Computed values

The band of the O-C stretch of CH3 bonded to O (mixed with the rock of CH3 bonded to O; the higher in wavenumber of 2 such; one mode per cell) at the reacting site after the step O-H* + Hf(OMe)4 → O-Hf(OMe)3* + MeOH on hydroxylated m-HfO2(-111) (2.3 terminal OH and 2.3 μ-OH per nm²) (slab model with a cell area of 1.3 nm²) was studied in r²SCAN+rVV10 (remark: such values missed their lab check in r2SCAN+rVV10; the product may have lower forms), where its harmonic wavenumber equals 1201 cm-1 and its harmonic wavenumber with D in place of H equals 1198 cm-1.
the gas-phase reaction GaCl2(StBu) → GaCl2(SH) + Me2C=CH2 was studied in r²SCAN-D4//PBE0-D3(BJ) (remark: not checked against measurements), where its activation enthalpy at 298 K (one step) equals 175.2 kJ/mol.
Within vdW-DF2, trifluoroacetylacetone (enol) adsorbed on bare Ir(111) (coverage 0.98 per nm², intact) is found to have a shortest bond from adsorbate C to surface Ir of 2.19 Å.
Within HSE06 on r²SCAN geometries, an In atom (neighbours O at 2.08, 2.09, 2.14, 2.19 and 2.43 Å; nearest metal Ga at 3.33 Å; 3.09 Å from the defect) at interstitial H (charge 0; as H on metal; nearest metals Ga at 2.1 Å, Ga at 2.2 Å, Ga at 2.9 Å, Ga at 2.9 Å and In at 3.1 Å) in In-Ga-O in the amorphous phase (In:Ga at. ratio 1:5) (remark: a learned potential made the glass; the structure isn't a minimum in HSE06; this method's Ga and In couplings were 30 to 70% too small in two measured radicals; the isotropic part lacks core polarization; this form is never the stable one in HSE06) is found to have an isotropic ¹¹⁵In hyperfine coupling of -41.1 MHz, a principal ¹¹⁵In hyperfine value (smallest in size) of -39.9 MHz, a principal ¹¹⁵In hyperfine value (middle in size) of -40.2 MHz and a principal ¹¹⁵In hyperfine value (largest in size) of -43.1 MHz.
An In atom (bonded to 4 O; 2.85 Å from the defect) at interstitial H (charge -1; as a hydroxyl; nearest metals Zn at 2.5 Å, In at 2.7 Å, In at 2.9 Å, Zn at 3.0 Å and In at 3.4 Å) in amorphous InGaZnO4 of low density (5.24 g/cm³) was studied in LAK on r²SCAN geometries (remark: such values missed their lab check, which had only other elements; a learned potential made the glass; the structure isn't a minimum in HSE06; it may ionize in a larger cell; metals trap two of the electrons, and in HSE06 such forms are almost never as stable as charge +1; the sign means little, as η is near 1), where its quadrupole coupling C_Q of ¹¹⁵In equals -203 MHz.
Within RPBE//rev-vdW-DF2, an adlayer of acac on Ni-terminated δ-Ni2Si(100) (axes b < a < c) (1.05 nm² cell, acac: acetylacetonate) (remark: not checked against measurements; a forced packing, past saturation) is found to have a mean formation energy per adsorbate (4.8 per nm², against CH4(g), H2O(g) and H2(g)) of 7.61 eV.
orthorhombic LiCaSi2 (Pnma) (DFT-r2SCAN optimised structure, b0 < a0 < c0) was studied in r²SCAN + Boltzmann transport with a constant relaxation time (remark: this method missed its lab check on Hall coefficients for a constant mean free path; so anisotropic that a polycrystal's value can lie far from the mean), where its ordinary weak-field Hall coefficient at 295 K (negative if electron-like) (field along a) equals 5.20 ×10⁻¹⁰ m³/C, its ordinary weak-field Hall coefficient at 295 K (negative if electron-like) (field along b) equals 19.9 ×10⁻¹⁰ m³/C, its ordinary weak-field Hall coefficient at 295 K (negative if electron-like) (field along c) equals 4.45 ×10⁻¹⁰ m³/C and its ordinary weak-field Hall coefficient at 295 K (negative if electron-like) (averaged over directions) equals 9.84 ×10⁻¹⁰ m³/C.
Al(CH3)I(a) → AlI(a) + CH3(a), θ-CuAl2(001), Al termination was studied in rev-vdW-DF2 (remark: this method puts whole depositions too far uphill), where its reaction energy (each species adsorbed separately) equals 0.23 eV.
Within optB88-vdW//rev-vdW-DF2, the reaction RhCp(CO)2(g) + 19/4 H2O2(g) → Rh(s) + 3/4 CpH(g) + 13/4 CO2(g) + 5 H2O(g) (remark: this method missed its lab check, putting depositions too far uphill) is found to have an electronic reaction energy of -15.54 eV, a reaction free energy with each gas at 1 bar (200 °C) of -17.52 eV, a reaction free energy with each gas at 1 bar (300 °C) of -17.92 eV and a reaction free energy with each gas at 1 bar (400 °C) of -18.30 eV.
A complex of the H interstitial and a vacancy on the Si sublattice in alpha-quartz SiO2 (P3221) (charge +1, spin 1, about C1 symmetry, nucleus: O with 1 O at 1.21 Å, part of the defect, 1.21 Å from the atom with the most spin) was studied in r²SCAN on HSE06 geometries (remark: in a test radical the isotropic part was over 25% off the all-electron value), where its isotropic ¹⁷O hyperfine coupling a equals -52.7 MHz and its axial ¹⁷O hyperfine coupling b (A∥ = a + 2b) equals 45.0 MHz.
Within transition-state theory on r²SCAN+rVV10, a single Cu adatom on Cu(111) with Zr in a quarter of its top layer (remark: not checked against measurements; the added element's arrangement is assumed) is found to have a rate per path of hopping in the easiest direction (25 °C) of 2.7 s⁻¹, a rate per path of hopping in the easiest direction (100 °C) of 800 s⁻¹, a rate per path of hopping in the easiest direction (250 °C) of 530000 s⁻¹ and a rate per path of hopping in the easiest direction (400 °C) of 1.9e+07 s⁻¹.
Within transition-state theory on r²SCAN+rVV10, Ir/TiC(100) (single adatom, bare surface) (remark: this method missed its lab check on barriers) is found to have a rate per path of hopping in the easiest direction (25 °C) of 2.4e+06 s⁻¹, a rate per path of hopping in the easiest direction (100 °C) of 4.1e+07 s⁻¹, a rate per path of hopping in the easiest direction (250 °C) of 1e+09 s⁻¹ and a rate per path of hopping in the easiest direction (400 °C) of 6.3e+09 s⁻¹.
Within ωB97M-V//r²SCAN+rVV10, the reaction Al* + F* + CH3SH(g) → Al(SCH3)* + HF(g) at a top Al atom (originally bonded to 5 F) on α-AlF3(01-12) at its fivefold site (1.92 nm² cell) (remark: not checked against measurements) is found to have a reaction energy of the ligand's uptake of 0.70 eV.
Within transition-state theory on ωB97M-V//r²SCAN+rVV10, tetrakis(dimethylamido)hafnium adsorbed on a full inhibitor layer of CF3COOH (bound by CF3COOH + NH2* → C2O2F3* + NH3; 3.4 per nm²), less one molecule per cell, on amorphous Si3N4 with 4.3 NH2 and 4.3 NH per nm² (1.16 nm² cell) (remark: not checked against measurements; one patch of a glass that a learned potential made; the slab has a lower form; with estimated vibrations) is found to have a Arrhenius activation energy of molecular desorption (250 °C) of 0.74 eV, a log10 of the rate constant of molecular desorption in s⁻¹ (150 °C) of 10.2, a log10 of the rate constant of molecular desorption in s⁻¹ (250 °C) of 11.9 and a log10 of the rate constant of molecular desorption in s⁻¹ (350 °C) of 13.1.
Within RPBE, the Σ35 (513)[11-2] symmetric tilt grain boundary in CsCl-type RuAl (remark: not checked against measurements) is found to have a work of separation of 3.09 J/m².
Within DLPNO-CCSD(T)/CBS//B3LYP-D4 plus ωB97M-V/SMD solvation, Si–O bond cleavage in SiH2(OH)–OSiH3 (hydrogen silsesquioxane cluster model) by F⁻ in aqueous solution (associative attack at 1 molar etchant, with 3 more water molecules included explicitly) (remark: this method missed its lab check; no saddle was found, so a constrained structure stands in for it) is found to have a Gibbs energy of the second transition state relative to the separated reactants (Si-O breaks, 25 °C) of 65.3 kJ/mol.
Within rev-vdW-DF2, CH3CHCH3 surface species on an Al3Ti(110) slab with aluminum termination is found to have a shortest bond from adsorbate C to surface Al of 2.05 Å and a C-C bond length within the adsorbate of 1.53 Å.
Within transition-state theory on r²SCAN+rVV10, the reaction Si-O + H2 → Si-H + H-O of one molecule with one Si-O bond in Si2N2O glass (at one 1.68 Å bond selected for a low product energy, attacked Si coordinated by 3 O and 1 N, leaving O by 2 Si, Si–O–Si angle 89°) (remark: not checked against measurements; a learned potential made the glass; no tunnelling or back reaction) is found to have a log10 of the prefactor in s⁻¹ (including the zero-point term, 25 °C) of 13.0, a log10 of the rate constant in s⁻¹ (once the molecule is beside the bond, 400 °C) of -2.4, a log10 of the rate per bond in s⁻¹ (in equilibrium with the gas at 1 bar, 400 °C) of -11.2, a log10 of the prefactor in s⁻¹ (including the zero-point term, 400 °C) of 12.6, a log10 of the rate constant in s⁻¹ (once the molecule is beside the bond, 900 °C) of 3.8 and a log10 of the rate per bond in s⁻¹ (in equilibrium with the gas at 1 bar, 900 °C) of -3.6.
Within rev-vdW-DF2, the WF3 adsorbate on W(110) (remark: this method missed its lab check on binding energies) is found to have a harmonic free energy of adsorption at 10 Pa (200 °C) of -4.00 eV, a harmonic free energy of adsorption at 10 Pa (300 °C) of -3.71 eV and a harmonic free energy of adsorption at 10 Pa (400 °C) of -3.43 eV.
Within DFT (LDA), wz-ZnO with a cation-site Mg concentration of 33.3% ((0001) film, -2% epitaxial strain, one Zn32Mg16O48 SQS supercell) (remark: not checked against measurements) is found to have a lattice constant a of 3.140 Å and a lattice constant c of 5.225 Å.
the reaction Co(OH)2(g) + e⁻ → Co(OH)⁺(g) + OH(g) + 2e⁻ was studied in B2GP-PLYP-D3(BJ)//ωB97X-D3(BJ) (remark: not checked against measurements), where its thermochemical threshold energy at 0 K equals 12.32 eV.
Within HSE06 at r²SCAN's lattice, a complex of the H interstitial and a Sr dopant on a Zr site in monoclinic ZrO2 (charge state -1, C1 symmetry) (remark: the structure may be metastable in r2SCAN) is found to have a bond length H-O (at the defect) of 0.974 Å and a distance H···O (to the nearest acceptor that the defect's H faces) of 1.826 Å.
the gas-phase reaction MoOF4 + Si(OCH3)(OSiH3)3 → MoO(CH3O)F3 + SiF(OSiH3)3 (second reactant: a molecular model of a methoxy group; surface modeled: silica) was studied in ωB97M-V//ωB97X-D3(BJ), where its Eckart tunneling factor at the highest transition state (100 °C) equals 1, its Eckart tunneling factor at the highest transition state (200 °C) equals 1, its Eckart tunneling factor at the highest transition state (300 °C) equals 1 and its Eckart tunneling factor at the highest transition state (400 °C) equals 1.
A Cd dopant on a Pb site in orthorhombic perovskite PbZrO3 (Pbam) (Wyckoff letter h, multiplicity 4, 8-fold coordinated by O, mean bond length 2.73 Å) was studied in r²SCAN with HSE06 band edges (remark: may be too deep; the host's gap is unsure), where its transition level above valence band (0/-2) equals 3.07 eV and its transition level below conduction band (0/-2) equals 0.79 eV.